LaNiGa3 (space group I4mm) by r2SCAN meta-GGA → unit cell dimension a 4.275 Å, cell length c 10.23 Å, ρ<sub>calc</sub> 7.228 g/cc, nearest-neighbor distance averaged over all atoms 2.538 Å
C<sub>18</sub>H<sub>24</sub>N<sub>2</sub>O<sub>4</sub> (space group #2), at 1 gigapascals by HSE06+D3 → calculated band gap 1.65 eV
TiTa2SiC4 (space group R3m) by DFT (PBEsol) → E<sub>f</sub> -0.40 eV atom⁻¹
Na2 Sb2 Th1 (space group #164), sheared by +2.25% between the [1-100] and [11-20] axes by DFT (PBEsol) (remark: doubtful) → m<sub>e</sub>* 0.50 m₀
N2 Ti1 V1 (space group #166) by WC → electronic density of states near the Fermi level (within about 0.2 eV) 0.587 states/eV per atom
Fe1 Pt3 Si4 Y2 (space group #115) by r2SCAN meta-GGA → stiffness matrix element C33 252.1 GPa, stiffness matrix element C44 79.96 GPa, ν (Hill average) 0.311, longitudinal wave velocity of the polycrystalline aggregate 5.333 km/s, speed of sound (shear waves, polycrystal) 2.794 km/s, Debye temperature from elastic wave velocities 365.3 K
Be1 Pb3 S4 (space group #121) by AM05 → calculated band gap 0.35 eV
Ge1 N2 Ti4 (space group #63) by DFT (PBEsol) → electronic density of states near the Fermi level (within about 0.4 eV) 0.488 states/eV per atom